Simulation summary

AsRhTi (space group Pnma, no. 62)
functional: r²SCAN
density ρ: 8.36 g/cm³
E_compound − E_competing phases: 53 meV atom⁻¹
E_coh: 5.29 eV/atom
electronic DOS g(EF): 0.14 per eV per atom

P21 HfZrO4(001) [ferroelectric hafnia (100)] on P-3m1 Ge2Sb2Te5(0001)
functional: r2SCAN+rVV10 with HSE06 band edges
VBO (HfZrO4 − Ge2Sb2Te5): -4.01 eV
CBO (HfZrO4 − Ge2Sb2Te5): 1.38 eV

film of dicobalt silicide (001) [Pnma] on zinc antimonate (100) [P4_2/mnm]
functional: r2SCAN+rVV10
remark: this method failed a lab check: work of separation
work of separation per unit area: 2.52 J/m^2

Fm-3m BaO(100) on Fm-3m RbH(100)
functional: r2SCAN+rVV10
work of separation per unit area: 0.242 J/m^2
shortest distance across the interface: 3.00 Å
interface dipole: 0.311 eV

In5Mg3N5S5Zn2 (space group Pmc2_1, no. 26)
functional: HSE06
computed energy gap: 1.52 eV

film of gold(110) [Fm-3m] on hafnium oxide (110) [Fm-3m]
functional: r2SCAN+rVV10
shortest distance across the interface: 2.31 Å
interface dipole: 1.06 eV

CaMgC2O6(10-14) [R-3]/ditellurium pentoxide (100) [P2_1]
functional: r2SCAN+rVV10 with HSE06 band edges
VBO (CaMgC2O6 − Te2O5): -0.158 eV
CBO (CaMgC2O6 − Te2O5): 3.71 eV

R-3m Sb(0001) on F-43m ZnS(111)B, fit 3
functional: r2SCAN+rVV10 with HSE06 band edges
remark: this method failed a lab check: a barrier's change between two metals on one substrate
electron injection barrier: 2.17 eV
hole injection barrier: 1.23 eV

tantalum carbide/zinc telluride (110) stack
functional: r²SCAN
γ_int: 1.49 J/m^2

silica(10-10) [P3_221]/ditellurium pentoxide (001) [P2_1]
functional: r2SCAN+rVV10 with HSE06 band edges
VBO (SiO2 − Te2O5): -1.16 eV
CBO (SiO2 − Te2O5): 3.37 eV

Fm-3m Pt(111) on R-3c InF3(01-12), fit 2
functional: r2SCAN+rVV10
shortest distance across the interface: 2.05 Å
interface dipole: -1.40 eV

monolayer platinum diselenide stacked on monolayer MoSi2N4
functional: HSE06 with r2SCAN's spin-orbit shift
computed energy gap of MoSi2N4: 2.40 eV
computed energy gap of PtSe2: 1.74 eV